Calculated properties

Task: estimate the PBEsol on HSE06 geometries result for sulfur substituting for oxygen in zincite (ZnO) (charge +1, spin 1/2, about C1 symmetry, nucleus: Zn with 3 O at 1.93 to 1.94 Å and 1 S at 2.28 Å, 2.28 Å from the atom with the most spin, the lower in isotropic coupling's size of 2 such) (remark: this charge is never the stable one; not fully relaxed; probably depends on the cell's size; sensitive to the k-mesh; the isotropic part lacks core polarization).
Answer: isotropic part of the zinc-67 hyperfine coupling -5.38 MHz and ⁶⁷Zn anisotropic hyperfine constant b (A∥ = a + 2b) 1.50 MHz